4H-SiC, F(C) center, on the quasi-cubic site of C, net spin 0 μB at charge +3 and 1 μB at charge +2, in a metastable form at charge +3 by r2SCAN (remark: one charge is never the lowest (negative U)) → mass-weighted lattice relaxation ΔQ between the +3 and +2 charge states 2.56 amu^½ Å, peak atomic displacement for the +3/+2 charge-state pair 0.48 angstrom
α-Al2O3 (R-3c), interstitial Ru, net spin 2 μB at charge +4 and 1 μB at charge +3 by HISS (remark: the same atoms are lower as another defect; it has rearranged away from the named sites; an unsure charge correction) → mass-weighted lattice relaxation ΔQ between the +4 and +3 charge states 1.15 amu^½ Å, peak atomic displacement for the +4/+3 charge-state pair 0.10 angstrom
CuAu-I ordered InGaAs2 (P-4m2), In(As) center, net spin 1 μB at charge +1 and 0 μB at charge 0 by r2SCAN → mass-weighted lattice relaxation ΔQ between the +1 and 0 charge states 4.09 amu^½ Å, peak atomic displacement for the +1/0 charge-state pair 0.19 angstrom
interstitial H near the Si3N4/Si(001) interface, 0.3 Å into the Si from interface 2, bonded to 1 N at charge +1, bonded to 1 Si at charge -1 by HSE06 (remark: one site in one model; a metastable level; the H stays a proton, with its electrons on the stack's own atoms; this method missed its lab check; includes rebonding) → 1D configuration coordinate offset ΔQ, charge states 0/-1 9.8 amu^½ Å
monoclinic HfO2 (P21/c), Co(Hf) center, net spin 2 μB at charge +1 and 3 μB at charge 0, in a metastable form at charge 0 by HSE06 (remark: the same atoms are lower as another defect; the spin is unsure; a lower electronic state was found) → mass-weighted lattice relaxation ΔQ between the +1 and 0 charge states 2.19 amu^½ Å, peak atomic displacement for the +1/0 charge-state pair 0.23 angstrom
low quartz (SiO2), (Sn(Si) + Vac(O)) complex, net spin 1 μB at charge +1 and 0 μB at charge 0 by r2SCAN (remark: one charge is never the lowest (negative U)) → mass-weighted lattice relaxation ΔQ between the +1 and 0 charge states 9.62 amu^½ Å, peak atomic displacement for the +1/0 charge-state pair 1.39 angstrom
β-Ga2O3 (C2/m), Ni on Ga's site, on the Ga site with 6 O neighbours at a mean 2.00 Å, net spin 1 μB at charge 0 and 2 μB at charge -1 by HISS → mass-weighted lattice relaxation ΔQ between the 0 and -1 charge states 2.06 amu^½ Å, peak atomic displacement for the 0/-1 charge-state pair 0.18 angstrom
diamond cubic Si, (In(Si) + Vac(Si)) complex, net spin 0 μB at charge +1 and 1 μB at charge 0 by DD-r2SCAN (remark: it has rearranged away from the named sites) → mass-weighted lattice relaxation ΔQ between the +1 and 0 charge states 0.67 amu^½ Å, peak atomic displacement for the +1/0 charge-state pair 0.03 angstrom
an O vacancy near the interface of monoclinic HfO2(001) on amorphous SiO2, 0.6 Å into the amorphous SiO2 from interface 1, at a site bonded to 1 Hf + 1 Si by HSE06 (remark: one site in one model; this method missed its lab check; includes rebonding) → 1D configuration coordinate offset ΔQ, charge states +2/0 12.5 amu^½ Å
H interstitial at the SiO2/Si0.75Ge0.25(001) interface (Si0.75Ge0.25 strained to Si), 2.0 Å into the amorphous SiO2 from interface 2, bonded to 1 O at charge +1, bonded to 1 H at charge -1 by HSE06 (remark: one site in one model; the defect moves or rebonds away from this site; its depth differs with its charge; this method missed its lab check; includes rebonding) → 1D configuration coordinate offset ΔQ, charge states +1/-1 5.2 amu^½ Å
beta-Si3N4 (P63/m), P on Si's site next to interstitial H, net spin 0 μB at charge +2 and 1 μB at charge +1, in a metastable form at charge +1 by DD-r2SCAN (remark: one charge is never the lowest (negative U); the pair isn't bound at some charges) → mass-weighted lattice relaxation ΔQ between the +2 and +1 charge states 2.16 amu^½ Å, peak atomic displacement for the +2/+1 charge-state pair 0.24 angstrom
zinc blende SiGe, Pt(Si) center, an ordered alloy, net spin 1 μB at charge -1 and 0 μB at charge -2 by DD-r2SCAN (remark: the same atoms are lower as another defect; the spin is unsure) → mass-weighted lattice relaxation ΔQ between the -1 and -2 charge states 3.08 amu^½ Å, peak atomic displacement for the -1/-2 charge-state pair 0.15 angstrom
interstitial H near the interface of nitrided SiO2 on the polar faces of 4H-SiC, 1.0 Å into the amorphous SiO2 from interface 2, the C face, (000-1), of 4H-SiC against nitrided SiO2, bonded to 1 O at charge +1, bonded to 1 O at charge -1 by HSE06 (remark: one site in one model; the H stays a proton, with its electrons on the stack's own atoms; this method missed its lab check; includes rebonding) → 1D configuration coordinate offset ΔQ, charge states +1/0 7.5 amu^½ Å
hexagonal GaN, Vac(Ga) center, net spin 0 μB at charge +1 and 1 μB at charge 0, in a metastable form at charge 0 by DD-r2SCAN (remark: the spin is unsure; may be a broken-symmetry spin state) → mass-weighted lattice relaxation ΔQ between the +1 and 0 charge states 1.92 amu^½ Å, peak atomic displacement for the +1/0 charge-state pair 0.19 angstrom
an O vacancy near the interface of SiO2 on Si3N4, 2.6 Å into the amorphous SiO2 from interface 2, at a site bonded to 2 Si by HSE06 (remark: one site in one model; a metastable level; not converged with the cell's size; this method missed its lab check; includes rebonding) → 1D configuration coordinate offset ΔQ, charge states +2/+1 8.4 amu^½ Å
InGaZnO4 (P2/m), (Al(Zn) + Vac(O)) complex, with its cations ordered, on the O site with 2 Ga + 2 Zn neighbours at a mean 2.03 Å, net spin 1 μB at charge +2 and 0 μB at charge +1, in a metastable form at charge +2 by DD-r2SCAN (remark: one charge is never the lowest (negative U); the pair isn't bound at some charges) → mass-weighted lattice relaxation ΔQ between the +2 and +1 charge states 5.11 amu^½ Å, peak atomic displacement for the +2/+1 charge-state pair 0.28 angstrom